Formula, Space group, System, Method, Remark, Result
single Cu adatom on one pseudomorphic layer of Ru grown on Pt(111), -, -, transition-state theory on r2SCAN+rVV10 with PBEsol's prefactor, not checked against measurements; the program warned about an electronic state; the slab's magnetism may be an artefact; the added element's arrangement is assumed, site-to-site jump frequency per path along the easiest direction at 25 °C 2.4e+09 s⁻¹; site-to-site jump frequency per path along the easiest direction at 100 °C 9.9e+09 s⁻¹; site-to-site jump frequency per path along the easiest direction at 250 °C 4.9e+10 s⁻¹; site-to-site jump frequency per path along the easiest direction at 400 °C 1.2e+11 s⁻¹
the aqueous cleavage of the Ti-N bond of TiF3-NH2 (a cluster model of the oxidised surface of a nitride of Ti) by H3PO4, -, "3 further explicit waters, etchant at 1 mol/L, a path on which the metal first binds the new group", ωB97M-V/C-PCM//B3LYP-D4, "this method missed its lab check; the metal has fewer neighbors than in many solids, so may react far more easily than its film; the metal may hold too few waters; ωB97M-V's barriers on metals are below measured ones", Gibbs free energy barrier at 25 °C (largest rise from the reactants or any preceding minimum) 46.4 kJ/mol; lg(k/s⁻¹) per bond from Eyring theory at 25 °C and c(etchant) = 1 mol/L 4.7
β-Si₃N₄(101̄0) with surface group densities of 4.5 nm⁻² for NH₂ and 4.5 nm⁻² for NH, -, "etch step (*N)3SiF + HF(g) → (*N)2SiF2 + *NH (HF breaking the Si-N back bond), A_cell = 1.32 nm²", transition-state theory on HSE06-D3(BJ)//r2SCAN+rVV10 with a ωB97M-V cluster correction, r2SCAN+rVV10 missed its lab check on barriers; a higher saddle may lie on the way, "log10 of the forward rate per vacant site (s⁻¹) from the gas at a reactant partial pressure of 1 Torr and 250 °C -8.0; log10 of the forward rate per vacant site (s⁻¹) from the gas at a reactant partial pressure of 1 Torr and 600 °C -3.7; log10 of the forward rate constant (s⁻¹) at 25 °C, starting from the adsorbed reactant -20.9; log10 of the forward rate constant (s⁻¹) at 250 °C, starting from the adsorbed reactant -6.6; log10 of the forward rate constant (s⁻¹) at 600 °C, starting from the adsorbed reactant 1.1"
cubic ruthenium monosilicide, "Pm3̄m, no. 221", "biaxial tension, ε_xx = ε_yy, σ_zz = 0, z ⊥ (110)", GGA-PBEsol, not checked against measurements; in r2SCAN an instability sets in before the peak, ideal biaxial strength (first maximum of the true stress) 25.4 GPa; engineering strain at the ideal biaxial strength 12 %